Calculated properties

According to r²SCAN+D3(BJ), C4H5N3Se (P-1) has a lattice constant a of 6.439 Å, a lattice constant b of 6.586 Å, a density of 2.050 g/cm³, a mean distance to the nearest neighbour of 1.188 Å, a shortest distance from N to its first shell of neighbours of 1.026 Å and a longest distance from N to its first shell of neighbours of 1.318 Å.
According to DFT (r2SCAN), Cu2SnTe3 (Cm) (Imm2-type ordering) has a lattice constant a of 7.483 Å, a lattice constant b of 12.99 Å, a lattice constant c of 4.362 Å, a density of 6.060 g/cm³ and a mean distance to the nearest neighbour of 2.609 Å. In experiments on Cu2SnTe3 (tetragonal), the density is 6.27 g/cm³ (calculated from X-ray cell).